Sc4HfSiO20As4 (I41/a)
functional: DFT-r2SCAN
formation enthalpy: -2.65 eV/atom

Ca6GeAsN2 (P42/mnm)
functional: DFT-r2SCAN
formation enthalpy: -1.07 eV/atom

La2SiO5 (P21/c)
functional: DFT-r2SCAN
formation enthalpy: -3.60 eV/atom

L12 Pt3Ag (Pm-3m)
functional: DFT-r2SCAN
formation enthalpy: 0.00 eV/atom

CuSrSbS3 (Pmn21)
functional: r2SCAN+rVV10
formation enthalpy: -1.06 eV/atom

AlGaNi8 (R-3m)
functional: DFT-r2SCAN
formation enthalpy: -0.26 eV/atom

Mo4ZrSc (F-43m)
functional: DFT-r2SCAN
formation enthalpy: -0.06 eV/atom

Zr2O3Te (Pca21)
functional: r2SCAN+rVV10
formation enthalpy: -3.08 eV/atom

Ti4VAl10Ge5 (I4/m)
functional: DFT-r2SCAN
formation enthalpy: -0.34 eV/atom

Mo3V2O12 (C2/c)
functional: r2SCAN+U
formation enthalpy: -2.12 eV/atom

NiTa2As (P21/m)
functional: DFT-r2SCAN
formation enthalpy: -0.46 eV/atom

Hf2GeSiO8 (I-4)
functional: DFT-r2SCAN
formation enthalpy: -3.10 eV/atom

Cs3Pb4CuF12 (Immm)
functional: DFT-HSE06
formation enthalpy: -2.37 eV/atom

3C-silicon carbide (F-43m)
functional: r2SCAN+rVV10
formation enthalpy: -0.32 eV/atom
expt.: formation enthalpy -65.3 kJ/mol (cubic, beta, 298.15 K)

Sn19Mn18Sc3 (C2/m)
functional: DFT-r2SCAN
formation enthalpy: -0.12 eV/atom

Pb2TeO6 (P312)
functional: r2SCAN+rVV10
formation enthalpy: -1.18 eV/atom

ZrEuSi2O7 (C2)
functional: DFT-r2SCAN
formation enthalpy: -3.30 eV/atom

Sc2CI2 (P321), spin polarisation off
functional: r2SCAN+rVV10
formation enthalpy: -1.10 eV/atom

Zr3Hf5Sc2C5N5 (P2/c)
functional: DFT-r2SCAN
formation enthalpy: -1.60 eV/atom

In3Te2 (R-3m)
functional: r2SCAN+rVV10
formation enthalpy: -0.31 eV/atom

Ba4Ce3O11 (P-1)
functional: DFT-r2SCAN
formation enthalpy: -3.18 eV/atom

Ca4GeSi (P21/m)
functional: DFT-r2SCAN
formation enthalpy: -0.63 eV/atom

ZrHf3Si4O16 (P-4m2)
functional: DFT-r2SCAN
formation enthalpy: -3.44 eV/atom

SnPbZr2Hf4B10 (P3m1)
functional: DFT-r2SCAN
formation enthalpy: -0.90 eV/atom